{"formula": "alpha-Al2O3", "sg": "No. 167", "case": "substitutional phosphorus impurity at the oxygen site (P(O)), q = -1", "xc": "r2SCAN + T-matrix", "remark": "not checked against measurements; the defect's scattering is probably a little low; a charged defect's resonance can depend on the cell's size", "minimum resonant phonon-scattering frequency, sharp or broad, from the phase shifts δ(ω) [THz]": 4.9}
{"formula": "reactant complex of the gas-phase protolysis Ir(acac)(cod) + HCOOH → Ir(HCOO)(cod) + Hacac", "case": "singlet; Hacac: acetylacetone (enol), acac: acetylacetonate, cod: 1,5-cyclooctadiene", "xc": "ωB97X-D3(BJ)", "iridium–oxygen distance for the bond that the reaction cleaves [Å]": 2.06, "Mayer bond order of the reaction's scissile Ir–O bond": 0.78, "hydrogen–oxygen distance for the bond that the reaction cleaves [Å]": 1.00, "Mayer bond order of the reaction's scissile H–O bond": 0.90, "Ir–O separation for the bond created by the reaction [Å]": 4.09, "Mayer bond index of the Ir-O bond that the reaction creates": 0.00}
{"formula": "a-In–Ga–Zn–O with cation ratio In:Ga:Zn = 2:1:3", "case": "O atom (bonded to 3 In and 1 Zn; 2.61 Å from the defect) at an O vacancy holding two H (charge 0; as two H on metals; the missing O was bonded to 4 In; nearest metals In at 2.2 Å, In at 2.3 Å, In at 2.4 Å, In at 2.8 Å and Zn at 3.0 Å)", "xc": "DFT (r2SCAN)", "remark": "not checked against measurements; a learned potential made the glass; with the core hole its sign may differ", "O 1s binding energy shift in the initial-state approximation, relative to the O mean in the pristine film [eV]": 0.32, "initial-state oxygen 1s core-electron binding energy minus that of the same atom without the defect [eV]": 0.13}
{"formula": "GaN", "case": "fluorine interstitial complexed with the fluorine interstitial (F(i)–F(i)), charge -2, Cs symmetry, local vibrational mode: the 2nd highest of 3 found about its light atoms, shared by the defect's F and F, in a phonon gap", "xc": "DFT (r2SCAN)", "modal KE fraction on the other defect F": 0.34, "mode kinetic energy fraction on one of the two defect F atoms": 0.33, "fraction of the mode's kinetic energy on a nearby N atom (larger contribution of 2 such atoms)": 0.08, "fractional contribution of a nearby nitrogen atom to the kinetic energy of the mode (lesser of 2 such contributions)": 0.08, "kinetic energy fraction of the mode localized on a Ga neighbor at 1.91 Å from the defect F": 0.03, "vibration angle from the c-axis for the other defect F atom [°]": 29}
{"formula": "monoclinic ZrO2", "case": "substitutional manganese impurity at the zirconium site (Mn(Zr)), charge state -2, total spin 5/2, approximate point group C1", "xc": "DD-PBE0 on HSE06 geometries", "N↑ − N↓ summed over all Mn atoms [electrons]": 4.65, "N↑ − N↓ summed over all O atoms [electrons]": 0.30, "N↑ − N↓ summed over all Zr atoms [electrons]": 0.05}
{"formula": "Se at the coincidence interface of Cu(111) with Ru(0001)", "case": "one solute atom per 0.72 nm², matched at 13:12 surface cells, rotated by 16.1°, Ru strained by -2.7% and -2.7%", "xc": "RPBE", "remark": "the same calculation in r2SCAN missed its lab check; an idealized interface, with no sites tried inside the Ru; the conductor would break within itself first", "Rice-Wang embrittlement energy per solute atom, signed negative for embrittlers and positive for cohesion enhancers, solute ending up on the Ru fracture surface [eV]": -2.65}
{"formula": "Si(111):Cl with a single Cl on every topmost Si atom", "case": "surface Si atom (bonded to 3 Si, and to F of the adsorbate; 1.3 Å below the adsorbate-free surface's top heavy atom) beside reacted XeF2 (split into Xe (with no bond to the surface) and 2 × F (on Si)), θ = 0.87 nm⁻²", "xc": "r2SCAN on r2SCAN+rVV10 geometries", "remark": "other products may be lower", "ground-state QTAIM charge of Si [e]": 1.00, "Bader charge on core-ionised Si, counting the hole's positive charge [e]": -0.15}
{"formula": "m-HfO2", "case": "substitutional nitrogen impurity at the oxygen site complexed with the lithium interstitial (N(O)–Li(i)), charge +1, spin 1/2, on the O site with 3 Hf at a mean 2.08 Å, about C1 symmetry, nucleus: N with 1 Li at 2.11 Å and 3 Hf at 2.14 to 2.22 Å, part of the defect and with the most spin", "xc": "DD-PBE0 on HSE06 geometries", "remark": "this charge is never the stable one", "¹⁴N Fermi contact hyperfine constant [MHz]": 18.1, "¹⁴N anisotropic hyperfine constant b (A∥ = a + 2b) [MHz]": 36.6, "¹⁴N nuclear quadrupole coupling constant [MHz]": 6.30, "site spin magnetisation (Voronoi-cell integration) [electrons]": 0.838}
{"formula": "bimolecular gas-phase insertion step GeH2 + HfI4 → Hf(GeH2I)I3", "xc": "ωB97X-D3(BJ)", "Hf–I interatomic distance for the bond that reacts in the first reactant [Å]": 2.64, "Mayer bond index for the Hf-I bond that reacts in the first reactant": 1.26, "first reactant's Hirshfeld charge on hafnium [e]": 0.39}
{"formula": "substitutional Cu on Al sites at the RuAl(110)/TiN(111) interface (N-terminated TiN)", "case": "one solute atom per 1.64 nm², with TiN strained 1.7% and -1.2% to fit a 13:21 surface-cell match at 11.3° rotation", "xc": "DFT (PBEsol)", "remark": "the same calculation in r2SCAN missed its lab check; an idealized interface, with no sites tried inside the TiN", "free-surface minus interface segregation energy per solute atom (Rice-Wang, negative = embrittling), with the solute on the RuAl fracture surface [eV]": 0.00}
{"formula": "W", "sg": "Im-3m", "case": "In on W's site at the 1/2⟨111⟩ 71° mixed dislocation, Burgers vector 1/2⟨111⟩, line along ⟨111⟩, glide plane (110), one defect per 8.2 Å of line", "xc": "r2SCAN on PBEsol geometries", "remark": "this method missed its lab check", "Eb to the dislocation, positive if attractive [eV]": 1.20}
{"formula": "ferroelectric orthorhombic ZrO2 (space group Pca21) with 1.56% of the anion sites occupied by N and 1.56% by H", "case": "cell and ions relaxed to zero stress, Zr32O62NH cell, single-domain state, 1 along the long axis, 3 along P measured from the fluorite phase", "xc": "hybrid DFT (HSE06)", "remark": "not checked against measurements", "elastic modulus C11 [GPa]": 359, "elastic modulus C22 [GPa]": 402, "elastic modulus C33 [GPa]": 400, "elastic modulus C23 [GPa]": 132, "elastic modulus C13 [GPa]": 104, "elastic modulus C12 [GPa]": 137}
{"formula": "amorphous In-Ga mixed oxide with a molar In-to-Ga ratio of 1:1", "case": "12 O atoms (those within 4 Å of the defect) at an O vacancy (charge 0; the missing O was bonded to 3 Ga; nearest metals Ga at 1.5 Å, Ga at 1.6 Å, Ga at 2.4 Å, In at 3.4 Å and Ga at 3.4 Å)", "xc": "DFT (r2SCAN)", "remark": "not checked against measurements; a learned potential made the glass", "average defect-induced change in the initial-state O 1s binding energy of the same atoms [eV]": 0.00}
{"formula": "near-interface N vacancy in Si2N2O/Si(001)", "case": "3.3 Å from interface 1 in a-Si2N2O, coordinated by 3 Si", "xc": "hybrid DFT (HSE06)", "remark": "one site in one model; this method missed its lab check; includes rebonding", "mass-weighted atomic displacement on charge capture or emission, ΔQ (+1/0) [amu^½ Å]": 8.8}
{"formula": "F-43m phase of AlSb with Ge-for-Al substitution at 6.25% of the Al positions (doping level 1.1×10²¹ cm⁻³)", "case": "neutral dopant repeated periodically, cell clamped at the dopant-free r2SCAN+rVV10 lattice, SO coupling ignored", "xc": "TASK on r2SCAN geometries", "remark": "not checked against measurements", "energy separation of the L valley from the lowest conduction band minimum in the undoped crystal [eV]": 0.373, "conduction valley offset ΔEΓ from the band edge (undoped host) [eV]": 0.956}
{"formula": "hafnon (HfSiO4)", "case": "silicon antisite on the hafnium site complexed with a substitutional yttrium impurity at the hafnium site (Si(Hf)–Y(Hf)), charge -1, Cs symmetry, local vibrational mode: the only one, mostly of atoms other than the defect's Si, in a phonon gap", "xc": "DFT (r2SCAN)", "fractional contribution to the kinetic energy of the mode from one oxygen atom located 1.73 Å from the defect silicon": 0.61, "fractional contribution to the mode kinetic energy from one Si neighbor 2.59 Å from the defect's Si": 0.10, "mode kinetic energy fraction on the defect Si": 0.07, "fractional contribution to the kinetic energy of the mode from one oxygen atom located 1.98 Å from the defect silicon": 0.06}
{"formula": "a single Re adatom on monolayer 1T-ZrS2", "xc": "rev-vdW-DF2", "remark": "the same calculation in r2SCAN+rVV10 missed its lab check on barriers", "ΔE_hop, easy direction [eV]": 0.759}
{"formula": "ZrSiO4", "sg": "I41/amd", "case": "Y on Zr's site next to a vacancy of O, charge +1, atom: Zr with 7 O at 2.07 to 2.40 Å, 2.4 Å from the defect", "xc": "HSE06 ΔSCF on r2SCAN geometries", "remark": "such values missed their lab check, which had only other elements", "change in zirconium 3d binding energy from its perfect-crystal value [eV]": 0.53}
{"formula": "gaseous Sn(hmds)2", "case": "name: bis(bis(trimethylsilyl)amido)tin", "xc": "G0W0@ωB97X-D3(BJ)//ωB97X-D3(BJ)", "remark": "not checked against measurements", "binding energy of occupied level 14, counted from the highest, with levels of like energy grouped [eV]": 14.3, "binding energy of occupied level 15, counted from the highest, with levels of like energy grouped [eV]": 14.7, "binding energy of occupied level 16, counted from the highest, with levels of like energy grouped [eV]": 14.9, "binding energy of occupied level 17, counted from the highest, with levels of like energy grouped [eV]": 15.9, "binding energy of occupied level 18, counted from the highest, with levels of like energy grouped [eV]": 16.0, "binding energy of occupied level 19, counted from the highest, with levels of like energy grouped [eV]": 21.8}
{"formula": "RhSi", "sg": "No. 62", "case": "chlorine interstitial (Cl(i)), Cl kicks out one Si and occupies its site, Cl2 partial pressure of 1 bar, neglecting compound formation", "xc": "PBEsol on rescaled r2SCAN geometries", "remark": "not checked against measurements", "log10 of the equilibrium concentration of dissolved Cl in atoms per host atom at 100 °C": -71.5, "log10 of the equilibrium concentration of dissolved Cl in atoms per host atom at 400 °C": -41.8, "log10 of the equilibrium concentration of dissolved Cl in atoms per host atom at 800 °C": -27.9}
{"formula": "amorphous Ga-Zn mixed oxide with a molar Ga-to-Zn ratio of 1:5", "case": "Zn atom (bonded to 4 O; to 5 O without the defect; 3.01 Å from the defect) at an O vacancy (charge 0; the missing O was bonded to 4 Zn; nearest metals Zn at 1.5 Å, Zn at 1.7 Å, Zn at 2.4 Å, Zn at 2.9 Å and Zn at 3.0 Å)", "xc": "LAK on r2SCAN geometries", "remark": "such values missed their lab check; a learned potential made the glass; includes a lasting rearrangement of the glass", "⁶⁷Zn quadrupole coupling C_Q (eQV_zz/h) [MHz]": -10.7}
{"formula": "surface step Al(CH3)3* + RuF5* → Al(CH3)3F* + RuF4* on the Al/Ru-terminated (110) face of RuAl", "xc": "harmonic transition-state theory on r2SCAN+rVV10//rev-vdW-DF2", "remark": "the same calculation in rev-vdW-DF2 missed its lab check on barriers; only an estimate, as no saddle converged; the slab's lower magnetic state isn't used", "log10 of the forward rate constant in site⁻¹ s⁻¹ at 200 °C and unit coverages": 3.5, "log10 of the forward rate constant in site⁻¹ s⁻¹ at 300 °C and unit coverages": 4.9, "log10 of the forward rate constant in site⁻¹ s⁻¹ at 400 °C and unit coverages": 5.9}
{"formula": "gaseous Ge(OH)(Me-amd)", "case": "name: (N,N'-dimethylacetamidinato)(hydroxo)germanium", "xc": "binary-encounter-Bethe (BEB) theory on G0W0 levels//ωB97X-D3(BJ)", "remark": "not checked against measurements", "total ionisation cross section σ_ion for 10 eV electrons [Å²]": 0.569, "total ionisation cross section σ_ion for 12 eV electrons [Å²]": 1.54, "total ionisation cross section σ_ion for 15 eV electrons [Å²]": 3.55, "total ionisation cross section σ_ion for 20 eV electrons [Å²]": 8.06, "total ionisation cross section σ_ion for 30 eV electrons [Å²]": 14.6, "total ionisation cross section σ_ion for 50 eV electrons [Å²]": 20.0}
{"formula": "HCOOH(ads) → COOH(ads) + H(ads) on Ru(0001) at an O precoverage of 9.8 nm⁻²", "case": "surface cell area 1.02 nm²", "xc": "harmonic transition-state theory on optB88-vdW//rev-vdW-DF2", "remark": "the same calculation in rev-vdW-DF2 missed its lab check on clean surfaces' barriers; the barrier may be too high, as the path starts above the reactants' lowest state", "decadic logarithm of the forward rate coefficient in s⁻¹ at 200 °C": 0.8, "decadic logarithm of the forward rate coefficient in s⁻¹ at 300 °C": 2.8, "decadic logarithm of the forward rate coefficient in s⁻¹ at 400 °C": 4.2, "log10 of the site-normalized backward rate constant in s⁻¹ at unit coverages, 300 °C": 5.0}
{"formula": "Ge", "case": "gallium substitutional complexed with the lithium interstitial (Ga(Ge)–Li(i)), 0 charge state, lattice parameters fixed at experimental values", "xc": "DFT (r2SCAN)", "remark": "such values missed their lab check; one k-point can split like atoms by about 0.3 eV", "initial-state contribution to the Ge 2p XPS binding-energy shift from the pristine crystal, averaged over 3 atoms 2.3 Å from the defect centre [eV]": -0.23, "initial-state contribution to the Ge 2p XPS binding-energy shift from the pristine crystal, averaged over 3 atoms 3.2 Å from the defect centre [eV]": 0.10, "Ge 2p binding energy shift relative to defect-free bulk in the initial-state approximation (single atom 3.6 Å from the defect centre) [eV]": -0.32, "initial-state contribution to the Ge 2p XPS binding-energy shift from the pristine crystal, averaged over 3 atoms 3.8 Å from the defect centre [eV]": 0.12, "Ge 2p binding energy shift relative to defect-free bulk in the initial-state approximation (single atom 4.2 Å from the defect centre) [eV]": -0.05, "initial-state contribution to the Ge 2p XPS binding-energy shift from the pristine crystal, averaged over 3 atoms 5.0 Å from the defect centre [eV]": -0.08}
{"formula": "an O vacancy holding one H in amorphous InGaZnO4 of low density (5.24 g/cm³)", "case": "mean over sites", "xc": "HISS + transition-state theory with r2SCAN prefactors", "remark": "a learned potential made the glass; not checked against measurements", "log10(k/s⁻¹) for the lowest-barrier M–H → hydroxyl conversion at 100 °C, q = +1": -6.2, "log10(k/s⁻¹) for the lowest-barrier M–H → hydroxyl conversion at 250 °C, q = +1": -0.7, "log10(k/s⁻¹) for the lowest-barrier M–H → hydroxyl conversion at 400 °C, q = +1": 2.5}
{"formula": "the reaction Mo((CH3)3CN)2(N(CH3)2)2* → Mo(CH3C(CH2)(CH3)N)((CH3)3CN)(N(CH3)2)2* + H* on Si-terminated tetragonal MoSi2(112) precovered with 4.8 H per nm²", "case": "1.65 nm² cell", "xc": "harmonic transition-state theory on rev-vdW-DF2", "remark": "this method missed its lab check on clean surfaces' barriers; may be too fast, as any rise to the separated fragments isn't counted", "decadic logarithm of the forward rate coefficient in s⁻¹ at 200 °C": -4.5, "decadic logarithm of the forward rate coefficient in s⁻¹ at 300 °C": -1.5, "decadic logarithm of the forward rate coefficient in s⁻¹ at 400 °C": 0.7, "log10(reaction probability per collision from the gas) at 300 °C, site blocking by the layer ignored": -1.2}
{"formula": "fluorinated rutile SnO2(110), with 9.3 F per nm²", "case": "reaction Sn* + 4 F* + 4 Si(CH3)3(OCH3)(g) → Sn vacancy + Sn(OCH3)4(g) + 4 SiF(CH3)3(g) at a top Sn atom (originally bonded to 5 O and 1 F), 1.29 nm² cell", "xc": "r2SCAN+rVV10", "remark": "this method missed its lab check on which materials etch; sensitive to the slab's thickness", "ΔE_rxn per atom removed (overall reaction) [eV]": 5.03}
{"formula": "Ga vacancy with added 2 H near the interface of Al2O3 on As-terminated In0.5Ga0.5As(001)", "case": "d = 5.4 Å into In0.5Ga0.5As, interface 1: upper As-term. In0.5Ga0.5As(001)/Al2O3", "xc": "DFT (r2SCAN)", "remark": "one site in one model; the defect moves or rebonds away from this site; not checked against measurements", "binding energy (positive if bound) relative to 2 separate atoms of interstitial H 9.1 Å into the In0.5Ga0.5As (Fermi level at the VBM of In0.5Ga0.5As) [eV]": 1.99, "binding energy (positive if bound) relative to 2 separate atoms of interstitial H 9.1 Å into the In0.5Ga0.5As (Fermi level at mid-gap of In0.5Ga0.5As) [eV]": 2.38, "binding energy (positive if bound) relative to 2 separate atoms of interstitial H 9.1 Å into the In0.5Ga0.5As (Fermi level at the CBM of In0.5Ga0.5As) [eV]": 2.76}
{"formula": "amorphous In-Ga oxide (In:Ga = 1:2)", "case": "O atom (bonded to 3 Ga; 3.76 Å from the defect) at interstitial H (charge -1; as a hydroxyl; nearest metals In at 2.5 Å, In at 2.5 Å, Ga at 2.5 Å, Ga at 2.6 Å and In at 2.6 Å)", "xc": "DFT (r2SCAN)", "remark": "not checked against measurements; a learned potential made the glass; metals trap two of the electrons, and in HSE06 such forms are almost never as stable as charge +1; without the cell's charged background, about 0.2 eV higher per unit of positive charge; with the core hole its sign may differ", "O 1s binding energy shift in the initial-state approximation, relative to the O mean in the pristine film [eV]": -0.26, "initial-state oxygen 1s core-electron binding energy minus that of the same atom without the defect [eV]": -0.07}
{"formula": "AlN", "case": "substitutional zirconium impurity at the aluminum site complexed with a nitrogen vacancy (Zr(Al)–V(N)), charge 0, spin 1, about Cs symmetry, nucleus: Al with 4 N at 1.87 to 1.90 Å, 5.31 Å from the atom with the most spin, mean of 2 alike", "xc": "r2SCAN on HSE06 geometries", "²⁷Al quadrupolar coupling constant [MHz]": 1.84, "site spin magnetisation (Voronoi-cell integration) [electrons]": 0.007}
{"formula": "C on Si's site near the interface of nitrided SiO2 on the polar faces of 4H-SiC", "case": "0.9 Å into the amorphous SiO2 from interface 2, the C face, (000-1), of 4H-SiC against nitrided SiO2, at a site bonded to 1 C + 3 O", "xc": "hybrid DFT (HSE06)", "remark": "one site in one model; one charge is only metastable; includes a wider rearrangement of the stack; not converged with the cell's size; this method missed its lab check", "+2/0 CTL referenced to the 4H-SiC VBM [eV]": -0.19, "(+2/0) level below EC of 4H-SiC [eV]": 3.33, "E(+2/0) − EV, with EV of amorphous SiO2 [eV]": 2.08, "CTL (+2/0) depth below the a-SiO2 CBM [eV]": 5.39}